[HSE] diamond cubic Si, Re_i center, charge 0, spin 1/2, about D2 symmetry, nucleus: Si with 4 Si at 2.35 to 2.39 Å and 1 Re at 2.72 Å, 2.72 Å from the atom with the most spin, mean of 2 alike, the higher in axial coupling's size of 2 such (remark: rough, as it's sensitive to the k-mesh; the isotropic part lacks core polarization): principal ²⁹Si hyperfine value (smallest in size) = 19.8 MHz, principal ²⁹Si hyperfine value (middle in size) = 22.3 MHz, principal ²⁹Si hyperfine value (largest in size) = 23.0 MHz
[HSE] β-N4Si3 (space group P6_3/m, hexagonal), Os_Si center, charge -1, spin 1/2, about Cs symmetry, nucleus: Si with 4 N at 1.67 to 1.78 Å, 2.71 Å from the atom with the most spin (remark: the isotropic part lacks core polarization): principal ²⁹Si hyperfine value (smallest in size) = -1.31 MHz, principal ²⁹Si hyperfine value (middle in size) = -1.93 MHz, principal ²⁹Si hyperfine value (largest in size) = -5.97 MHz
[HSE] zircon-type HfO4Si, v_O-La_Hf pair, charge -2, spin 1/2, about Cs symmetry, nucleus: Si with 3 O at 1.70 to 1.72 Å, 2.99 Å from the atom with the most spin (remark: the isotropic part lacks core polarization): principal ²⁹Si hyperfine value (smallest in size) = -62.9 MHz, principal ²⁹Si hyperfine value (middle in size) = -73.6 MHz, principal ²⁹Si hyperfine value (largest in size) = -104 MHz
[HSE] zinc-blende Si0.5Ge0.5 (space group F-43m, cubic), Mn_Si center, an ordered alloy, charge +1, spin 1, about Td symmetry, nucleus: Si with 4 Ge at 2.39 to 2.41 Å, 3.94 Å from the atom with the most spin, mean of 12 alike (remark: may be spin-contaminated; the isotropic part lacks core polarization): principal ²⁹Si hyperfine value (smallest in size) = -5.44 MHz, principal ²⁹Si hyperfine value (middle in size) = -8.19 MHz, principal ²⁹Si hyperfine value (largest in size) = -8.63 MHz